{"formula": "Rb2LiAuH6", "sg": "I4/mmm, #139", "xc": "RPA@r2SCAN", "remark": "doubtful: it includes the strain energy of another functional's geometry", "formation energy from the elements [eV per atom]": -0.16}
{"formula": "La2Au3Al4Ge", "sg": "P-4m2", "case": "-3% uniaxial strain along [100], other dimensions held", "xc": "HSE06", "calculated band gap [eV]": 0.00}
{"formula": "Fe9Ge", "sg": "C2/m", "case": "+0.8% uniaxial strain along [001]", "xc": "MACE-MPA-0 (machine-learned potential)", "mean atomic volume [Å³/atom]": 12.0}
{"formula": "Al", "sg": "Pa-3, #205", "xc": "LDA", "remark": "doubtful", "electronic DOS in a window of about ±0.2 eV centered on the Fermi energy [states/eV per atom]": 0.408}
{"formula": "TaWIr3Co3", "sg": "Amm2, #38", "xc": "PBEsol", "mean atomic volume [Å³/atom]": 13.1}
{"formula": "Cs4TaV3N8", "sg": "P-4m2, #115", "case": "in the Cs4TaNb3N8 lattice", "xc": "r2SCAN", "average nearest-neighbor distance ⟨dNN⟩ [Å]": 2.305, "average distance from the V site to its 4 nearest neighbors [Å]": 1.877}
{"formula": "AgCo5Al6", "sg": "Cmmm", "xc": "PBEsol", "mean atomic volume [Å³/atom]": 12.0}
{"formula": "monoclinic InNbO4", "case": "[010] axis strained by +1.5%, remaining dimensions unchanged", "xc": "GW (G0W0 from HSE06)", "calculated minimum direct energy gap [eV]": 5.272, "median energy of optical transitions [eV]": 9.228}